First-principles data

1. AgCo2BO4 (I-42m): PET-OMat-S (machine-learned potential) (remark: not the ground state) elastic modulus C44 58.17 GPa, ν_VRH 0.356, isotropic aggregate VP 5.909 km/s, transverse sound velocity vt of the polycrystalline aggregate 2.790 km/s, elastic Debye temperature θD 423.8 K
2. NbTaMoC3 (No. 164): PET-OMat-S (machine-learned potential) elastic modulus C44 206.6 GPa, ν_VRH 0.270, isotropic aggregate VP 7.191 km/s, transverse sound velocity vt of the polycrystalline aggregate 4.037 km/s, elastic Debye temperature θD 600.8 K
3. Ga2SeI4 (I4/mmm): PET-OMAD-S (machine-learned potential) elastic modulus C44 4.80 GPa, ν_VRH 0.288, isotropic aggregate VP 2.402 km/s, transverse sound velocity vt of the polycrystalline aggregate 1.310 km/s, elastic Debye temperature θD 134.2 K
4. Al3RuZr2 (No. 166): PET-OMAD-S (machine-learned potential) elastic modulus C44 73.01 GPa, ν_VRH 0.288, isotropic aggregate VP 5.964 km/s, transverse sound velocity vt of the polycrystalline aggregate 3.256 km/s, elastic Debye temperature θD 422.7 K
5. ordered Ba0.25Ca0.75Te (No. 123): SevenNet-l3i5+D3(BJ) (machine-learned potential) elastic modulus C44 11.81 GPa, ν_VRH 0.293, isotropic aggregate VP 3.604 km/s, transverse sound velocity vt of the polycrystalline aggregate 1.950 km/s, elastic Debye temperature θD 198.8 K
6. K4ZnSb2 (R-3m): PET-OMAD-S+D3(BJ) (machine-learned potential) elastic modulus C44 2.62 GPa, ν_VRH 0.358, isotropic aggregate VP 2.771 km/s, transverse sound velocity vt of the polycrystalline aggregate 1.303 km/s, elastic Debye temperature θD 129.4 K
7. Sn4Cu2Bi (No. 166): DFT (PBEsol) elastic modulus C44 24.12 GPa, ν_VRH 0.387, isotropic aggregate VP 3.315 km/s, transverse sound velocity vt of the polycrystalline aggregate 1.421 km/s, elastic Debye temperature θD 166.8 K
8. HgIn4As4Te (R3m): SevenNet-l3i5+D3(BJ) (machine-learned potential) elastic modulus C44 10.94 GPa, ν_VRH 0.363, isotropic aggregate VP 3.394 km/s, transverse sound velocity vt of the polycrystalline aggregate 1.575 km/s, elastic Debye temperature θD 170.5 K
9. BeBa3N2O (No. 123): MACE-MPA-0 (machine-learned potential) elastic modulus C44 12.04 GPa, ν_VRH 0.345
10. Ag2SrSe2 (No. 164): MACE-MPA-0 (machine-learned potential) elastic modulus C44 12.50 GPa, ν_VRH 0.342, isotropic aggregate VP 3.378 km/s, transverse sound velocity vt of the polycrystalline aggregate 1.655 km/s, elastic Debye temperature θD 188.2 K
11. PdRu2Hf3 (No. 123): MACE-MPA-0 (machine-learned potential) elastic modulus C44 56.12 GPa, ν_VRH 0.348, isotropic aggregate VP 4.177 km/s, transverse sound velocity vt of the polycrystalline aggregate 2.017 km/s, elastic Debye temperature θD 259.8 K
12. VNb7 (No. 139): GFN1-xTB (tight binding) elastic modulus C44 56.36 GPa, ν_VRH 0.347, isotropic aggregate VP 4.644 km/s, transverse sound velocity vt of the polycrystalline aggregate 2.246 km/s, elastic Debye temperature θD 288.7 K
13. ordered K0.5Na0.5AlSi (No. 99): MACE-MPA-0 (machine-learned potential) elastic modulus C44 15.36 GPa, ν_VRH 0.276, isotropic aggregate VP 5.306 km/s, transverse sound velocity vt of the polycrystalline aggregate 2.952 km/s, elastic Debye temperature θD 344.6 K
14. Ga2V4CN (No. 164): PET-MAD-S 1.6 (machine-learned potential) elastic modulus C44 152.9 GPa, ν_VRH 0.229, isotropic aggregate VP 6.788 km/s, transverse sound velocity vt of the polycrystalline aggregate 4.026 km/s, elastic Debye temperature θD 586.4 K
15. Hf3C2O (No. 164): SevenNet-0 (machine-learned potential) elastic modulus C44 99.28 GPa, ν_VRH 0.304, isotropic aggregate VP 5.341 km/s, transverse sound velocity vt of the polycrystalline aggregate 2.832 km/s, elastic Debye temperature θD 408.6 K
16. Ga3InN3As (No. 156): DFT (PBEsol) elastic modulus C44 47.25 GPa, ν_VRH 0.309, empirically estimated Vickers hardness 7.996 GPa, isotropic aggregate VP 5.580 km/s, transverse sound velocity vt of the polycrystalline aggregate 2.931 km/s, elastic Debye temperature θD 397.0 K
17. VTaN2 (No. 157): DFT (PBEsol) elastic modulus C44 176.0 GPa, ν_VRH 0.258, isotropic aggregate VP 7.182 km/s, transverse sound velocity vt of the polycrystalline aggregate 4.102 km/s, elastic Debye temperature θD 626.1 K
18. ordered Mg0.5Zn0.5Al2O4 (No. 160): PET-MAD-S 1.6 (machine-learned potential) elastic modulus C44 99.04 GPa, ν_VRH 0.255, isotropic aggregate VP 9.178 km/s, transverse sound velocity vt of the polycrystalline aggregate 5.266 km/s, elastic Debye temperature θD 826.1 K
19. ordered Sn0.5Ge0.2Si0.3 (No. 160): PET-OMAD-S (machine-learned potential) elastic modulus C44 19.56 GPa, ν_VRH 0.317, empirically estimated Vickers hardness 3.244 GPa, isotropic aggregate VP 4.012 km/s, transverse sound velocity vt of the polycrystalline aggregate 2.079 km/s, elastic Debye temperature θD 229.5 K
20. SrNiCuSi (P63mc): PET-OMat-S (machine-learned potential) elastic modulus C44 14.98 GPa, ν_VRH 0.308, isotropic aggregate VP 4.650 km/s, transverse sound velocity vt of the polycrystalline aggregate 2.451 km/s, elastic Debye temperature θD 304.9 K
21. Al6CuAg2 (No. 164): PET-OMAD-S (machine-learned potential) elastic modulus C44 33.31 GPa, ν_VRH 0.332, isotropic aggregate VP 5.337 km/s, transverse sound velocity vt of the polycrystalline aggregate 2.674 km/s, elastic Debye temperature θD 344.2 K
22. ordered Hg0.25Zn0.75Se (No. 156): Stillinger-Weber (force field) elastic modulus C44 20.71 GPa, ν_VRH 0.320, isotropic aggregate VP 3.932 km/s, transverse sound velocity vt of the polycrystalline aggregate 2.023 km/s, elastic Debye temperature θD 233.8 K
23. Cu3YB2 (No. 191): PET-OMat-S (machine-learned potential) elastic modulus C44 73.70 GPa, ν_VRH 0.278, isotropic aggregate VP 5.900 km/s, transverse sound velocity vt of the polycrystalline aggregate 3.271 km/s, elastic Debye temperature θD 474.5 K
24. SnPtAgLi (No. 216): DFT-LDA elastic modulus C44 61.26 GPa, ν_VRH 0.429